Simulation summary

Task: estimate the r2SCAN meta-GGA result for Mg at the Ge position (Mg_Ge) in alpha-quartz GeO₂ (total magnetic moment 1 μB for q = -1 and 0 μB for q = -2) (remark: such barriers missed their lab check, and real ones can be far lower).
Answer: classical capture barrier from the configuration-coordinate curves (electron capture at charge -1) 0.27 eV, Marcus capture barrier (electron capture at charge -1) 0.53 eV and Marcus capture barrier (hole capture at charge -2) 0.57 eV

Q: What does rev-vdW-DF2 give for an ordered monolayer of the phosphonic acid C7H9O3P (R-PO(OH)2 → RPO3H* + ½ H2, R = benzyl) on bare Mo(110) (3.58 molecules per nm², 1 per cell) (remark: this kind of calculation missed its lab check)?
A: The monolayer thickness (from the uncoated surface's top atom to the molecules', not counting H) is 7.0 Å.

Q: What does HSE06-D3(BJ)//r²SCAN+rVV10 give for the reaction Zn(PEt3)2* + 2 Cl* → Zn vacancy + ZnCl2(PEt3)2(g) at a top Zn atom (originally bonded to 4 Cl) on exposed (100) plane of delta-phase ZnCl₂ (1.82 nm² surface cell) (remark: not checked against measurements)?
A: The desorption energy of the etch product is 2.44 eV.

Task: estimate the r²SCAN on rescaled PBEsol geometries result for a free-standing 1.19 nm thick (0001) film of Co in P63/mmc (6 atomic layers, with 9.6 Cl atoms/nm² adsorbed in an ordered layer on the top face, 300 K, current along [11-20]) (remark: not checked against measurements; the adsorbed atoms are so close that they probably repel and overlap; for the clean film: a lower magnetic state may have been missed).
Answer: ratio to the clean film's ballistic conductance (along the same crystal direction) 0.892

Q: What does HSE06 hybrid DFT give for a near-interface Si vacancy, HfO₂/SiO₂ on (110) Si (2.7 Å into the Si from interface 4, the lower (110) face of Si against SiO2, at a site bonded to 4 Si) (remark: one site in one model; one charge is only metastable; a nearby site is lower; a lower state of another sort isn't counted; not converged with the cell's size; this method missed its lab check)?
A: The transition level above valence band of Si (+2/+1) is -0.01 eV, the transition level below conduction band of Si (+2/+1) is 1.14 eV, the transition level above valence band of amorphous HfO2 (+2/+1) is 2.57 eV, the transition level below conduction band of amorphous HfO2 (+2/+1) is 2.99 eV, the transition level above valence band of amorphous SiO2 (+2/+1) is 3.57 eV and the transition level below conduction band of amorphous SiO2 (+2/+1) is 3.90 eV.

Task: estimate the r2SCAN meta-GGA result for the F-43m CdTe host with lithium incorporated at 1.56% of the cadmium lattice positions (2.3×10²⁰ cm⁻³) (ordered neutral dopants, r2SCAN+rVV10 lattice parameters of the pristine host, spin-orbit coupling neglected) (remark: not checked against measurements).
Answer: Fermi level below the valence band edge 0.079 eV and Fermi level below the conduction band edge 1.313 eV

Q: What does HSE06 on r²SCAN geometries give for Ge substituting for In at an undissociated screw dislocation in InP in No. 216 (Burgers vector 1/2⟨110⟩, line along ⟨110⟩, core structure: glide set, reconstructed with a double period, one defect per 16.7 Å of line) (remark: not checked against measurements)?
A: The most stable charge state (at the core, Fermi level at mid-gap) is 1 e, the most stable charge state (in the bulk, Fermi level at mid-gap) is 1 e and the transition level above the bulk valence band (+1/-1, at the core) is 1.13 eV.

Task: estimate the rev-vdW-DF2 result for the band of the O-H stretch of weakly hydrogen-bonded OH bonded to Ga and W (one mode per cell) at the reacting site before the step O-H* + O-WF5* → (O)2WF4* + HF (earlier: WF6 binds at O-H and loses F as HF) on amorphous InGaZnO₄ with a surface OH density of 6.9 nm⁻² (cell area 1.2 nm²) (remark: such values missed their lab check in r2SCAN+rVV10; one small patch, and a learned potential made the glass).
Answer: harmonic wavenumber 3522 cm-1

Task: estimate the harmonic transition-state theory on r²SCAN+rVV10//rev-vdW-DF2 result for the dissociation of Mo(NH₃)(PF₃)₃* into Mo(NH₃)(PF₃)₂* and PF₃* on Mo/N-terminated β-Mo₂N(001) (remark: the same calculation in rev-vdW-DF2 missed its lab check on barriers; a lower path, on which other bonds change too, may exist; only an estimate, as no saddle converged).
Answer: log10 of the forward rate constant in s⁻¹ (200 °C) 6.6, log10 of the forward rate constant in s⁻¹ (300 °C) 7.7, log10 of the forward rate constant in s⁻¹ (400 °C) 8.4 and log10 of the backward rate constant in s⁻¹ (300 °C, per site at unit coverages) 3.6

Q: What does r²SCAN+rVV10//rev-vdW-DF2 give for the reaction Si2H6* → 2 SiH3* on Ru(10-15) precovered with 2.4 Me-amd per nm² (1.69 nm² cell, Me-amd: N,N'-dimethylacetamidinate) (remark: not checked against measurements; an adsorbate has partly split; an adsorbed state may be short-lived; it may split as it lands)?
A: The reaction energy (each species adsorbed separately) is -0.59 eV.

Q: What does DD-r²SCAN give for a substitutional Cd impurity (Cd_Si) in diamond cubic Si (total magnetic moment 1 μB for q = -1 and 0 μB for q = -2) (remark: the carrier changes its orbital on the way; from an extrapolated curve; such barriers missed their lab check, and real ones can be far lower)?
A: The classical capture barrier from the configuration-coordinate curves (hole capture at charge -2) is 1.33 eV.

Q: What does ωB97M-V without VV10//ωB97X-D3(BJ) give for gaseous BH(tBu)2 (name: bis(tert-butyl)borane) (remark: not checked against measurements)?
A: The mean static electronic polarizability is 17.1 Å³.

Q: What does RPBE on r²SCAN geometries give for In at the N position (In_N) in MoN in No. 62 (remark: not checked against measurements; the perfect host can distort, which makes this less sure)?
A: The solution energy (against bulk In and N2) is 8.52 eV.

Task: estimate the r²SCAN molecular dynamics result for one impact of a neutral 5 eV H atom on rearranged form of amorphous Al2O3 with F (incident along the normal, on a line that passes 1.32 Å from F 0.7 Å above the top and 1.45 Å from Al 0.5 Å below the top, slab at 0 K, depths below the host's highest atom, negative above it) (remark: one trajectory, not a mean; a learned potential made the glass).
Answer: kinetic energy of the slab (at 0.3 fs) 0.00 eV, kinetic energy of the slab (at 2.3 fs) 0.00 eV, kinetic energy of the slab (at 4.4 fs) 0.00 eV, kinetic energy of the slab (at 6.4 fs) 0.00 eV, kinetic energy of the slab (at 8.6 fs) 0.02 eV and kinetic energy of the slab (at 10.8 fs) 0.05 eV

Q: What does r²SCAN on HSE06 geometries give for an O–B defect pair (O_N–B_N) in h-BN (at the measured lattice, charge 0, spin 1/2, about C1 symmetry, nucleus: N with 3 B at 1.44 to 1.45 Å, 3.25 Å from the atom with the most spin)?
A: The quadrupole coupling eQVzz/h of ¹⁴N is -0.05 MHz and the net spin on the atom (in its Voronoi cell) is 0.018 electrons.

Task: estimate the harmonic transition-state theory on optB88-vdW//rev-vdW-DF2 result for the reaction SiH2Br2* → SiHBr2* + H* on Mo/Si-terminated tetragonal MoSi2(110) (remark: the same calculation in rev-vdW-DF2 missed its lab check on barriers; it probably has a faster way to split; no saddle was found on the path).
Answer: log10 of the forward rate constant in s⁻¹ (200 °C) 13.0, log10 of the forward rate constant in s⁻¹ (300 °C) 13.1, log10 of the forward rate constant in s⁻¹ (400 °C) 13.1, log10 of the backward rate constant in s⁻¹ (300 °C, per site at unit coverages) 11.8 and log10 of the reaction probability per collision from the gas (300 °C) 0.0

Task: estimate the DFT-LDA result for Ni at the Σ5 (001) twist grain boundary in fcc Rh (substituting for Rh, 1.38 solute atoms per nm²) (remark: the functionals differ on the solute's moment).
Answer: magnetic moment of the Ni solute 0.00 μB

Q: What does TASK on r²SCAN+rVV10 geometries give for a wurtzite Al₀.₆₇Sc₀.₃₃N(0001) capacitor with short-circuited Pt(111) electrodes (film 8 cation layers thick, zigzag-chain ordering of the rarer cation, fcc Pt coherently strained to the film, abrupt monodomain model, top electrode's interface-facing metal layer fully substituted by Ta, P pointing away from the bottom interface) (remark: not checked against measurements; an electrode reconstructed)?
A: The out-of-plane electric field in the film (negative if it opposes the polarization) is -0.9 MV/cm.

Task: estimate the binary-encounter-Bethe (BEB) theory on Hartree-Fock orbitals with an ωB97M-V threshold result for gaseous AsCl2(OiPr) (name: dichloro(isopropoxy)arsine) (remark: not checked against measurements).
Answer: total electron-impact ionization cross section at 100 eV 17.7 Å², total electron-impact ionization cross section at 200 eV 14.0 Å², total electron-impact ionization cross section at 500 eV 8.20 Å² and total electron-impact ionization cross section at 1000 eV 4.96 Å²

Q: What does r²SCAN+rVV10 give for SiH₂Cl₂ adsorbed on the clean RuO₂(110) surface (molecularly adsorbed at 0.85 per nm²) (remark: the slab's magnetism is unchecked; the slab's magnetism is probably much exaggerated; at best metastable, as a reacted form is lower in r2SCAN+rVV10)?
A: The deformation energy of the surface is 0.07 eV, the deformation energy of the adsorbate is 0.05 eV, the interaction energy of the deformed adsorbate and surface is -1.46 eV, the nonlocal dispersion term of the adsorption energy is -0.46 eV, the zero-point energy change on adsorption is 0.03 eV and the highest harmonic wavenumber of the adsorbate is 2358 cm-1.

Task: estimate the HISS result for a vacancy of Ga next to interstitial H in β-Ga2O3 in C2/m (on the Ga site with 4 O neighbours at a mean 1.84 Å, net spin 1 μB at charge +1 and 2 μB at charge 0, in a metastable form at charge +1) (remark: may be a broken-symmetry spin state; one charge is never the lowest (negative U); the spin is unsure).
Answer: mass-weighted displacement ΔQ between the charge states (+1/0) 2.56 amu^½ Å and largest displacement of an atom between the charge states (+1/0) 0.18 Å

Q: What does HISS give for a vacancy–Y defect pair (V_O–Y_Hf) in monoclinic HfO₂ in No. 14 (at the O site with 3 Hf neighbors (average distance 2.08 Å), spin moment 0 μB in the +1 charge state and 1 μB in the 0 charge state, with the 0 charge state in a metastable structure) (remark: this method missed its lab check)?
A: The transition level above valence band (+1/0) is 4.54 eV and the transition level below conduction band (+1/0) is 2.04 eV.

Task: estimate the HISS result for an O vacancy with added Se near the interface of amorphous SiO2 on amorphous InGaZnO4 (0.8 Å into the amorphous InGaZnO4 from interface 1) (remark: one site in one model; a metastable level in HSE06; the glass itself may hold the carrier; the same calculation in HSE06 missed its lab check).
Answer: transition level above valence band of amorphous InGaZnO4 (+2/+1) 2.73 eV

Q: What does RPBE give for Co solute diffusion along the fcc-Cu Σ7 (321)/[-111] symmetric tilt GB (remark: the same calculation in r2SCAN missed its lab check)?
A: The segregation energy from its most stable site in bulk Cu (negative if bound) is 0.00 eV.

Q: What does HSE06 on r²SCAN geometries give for an O atom (bonded to 2 Ga and 2 Zn; to 2 Ga and 1 Zn without the defect; 3.46 Å from the defect) at an O vacancy holding one H (charge -1; as H on metal; the missing O was bonded to 2 Ga and 1 Zn; nearest metals Zn at 1.7 Å, Ga at 1.7 Å, Ga at 2.1 Å, Zn at 3.4 Å and Ga at 3.5 Å) in amorphous oxide of Ga and Zn in the atomic ratio 1:1 (remark: such values missed their lab check; a learned potential made the glass; metals trap two of the electrons; the sign means little, as η is near 1)?
A: The quadrupole coupling C_Q of ¹⁷O is -2.68 MHz.

Q: What does optB88-vdW//rev-vdW-DF2 give for SiBr2Cl adsorbed on Si-terminated HfSi(210) (axes b < c < a) (remark: the same calculation in rev-vdW-DF2 missed its lab check; some starts fell apart, so it may be short-lived)?
A: The formation energy (against HCl(g), SiH4(g), HBr(g) and H2(g)) is -4.60 eV.

Task: estimate the rev-vdW-DF2 result for an ordered monolayer of the carboxylic acid C13H10O2 (R-COOH → RCOO* + ½ H2, R = biphenyl-4-yl) on clean nickel (111) surface (surface density 3.21 molecules per nm², 1 in each cell) (remark: this kind of calculation missed its lab check; such tilts were far too large).
Answer: tilt of the tails from the surface normal 43 degrees

Q: What does r2SCAN meta-GGA give for the H interstitial (Hᵢ) in cubic ZnTe (charge -1, C2v symmetry, atom: the defect's H, with 2 Zn as neighbours)?
A: The bond angle Zn-H-Zn is 114 degrees.

Q: What does r2SCAN meta-GGA give for Sc on Zr's site in monoclinic ZrO2 in P21/c (net spin 1 μB at charge 0 and 0 μB at charge -1) (remark: the same atoms are lower as another defect; depends on the cell's size; from an extrapolated curve; such values missed their lab check)?
A: The relaxation energy (charge 0, from the geometry of charge -1) is 0.30 eV and the Huang Rhys factor (charge 0, from the geometry of charge -1) is 4.2.

Q: What does LC-ωPBE-D3(BJ)/SMD//B3LYP-D4 with no outer waters give for the aqueous conversion of [Ce(C6H6O7)(H2O)6]⁺ (capped square antiprismatic, doublet, ligand bound by 1 alcohol OH and 2 carboxyl O, protonated at carboxyl O and coordinated alcohol O) to [Ce(C6H6O7)(H2O)5]⁺ (square antiprismatic, doublet, ligand bound by 1 alcohol OH and 2 carboxyl O, protonated at carboxyl O and coordinated alcohol O) (balanced by liquid water; ligand, in any protonation state: citrate) (remark: not checked against measurements)?
A: The standard Gibbs energy change at 25 °C is 5.2 kJ/mol.

Q: What does r²SCAN+rVV10 give for isolated Ag(ads) at step B (triangular microfacet) of Os(0001) (remark: this method missed its lab check on barriers)?
A: The hopping barrier on the upper terrace is 0.093 eV, the hopping barrier along the step's foot is 0.389 eV, the barrier for descending the step by a hop, from its upper edge is 0.451 eV and the Ehrlich-Schwoebel barrier by a hop (descent saddle less terrace saddle) is 0.366 eV.

Q: What does HSE06 hybrid DFT give for Tc at the In position (Tc_In) in bixbyite In₂O₃ (charge +2, spin 1, on the In site with 6 O at a mean 2.19 Å, about C2 symmetry, nucleus: In with 6 O at 2.15 to 2.34 Å, 3.4 Å from the atom with the most spin, mean of 2 alike)?
A: The quadrupole coupling eQVzz/h of ¹¹⁵In is 199 MHz, the field-gradient asymmetry η is 0.36, the net spin on the atom (in its Voronoi cell) is 0.007 electrons, the net s spin on the atom (in its PAW sphere) is 0.004 electrons, the net p spin on the atom (in its PAW sphere) is 0.003 electrons and the net d spin on the atom (in its PAW sphere) is 0.001 electrons.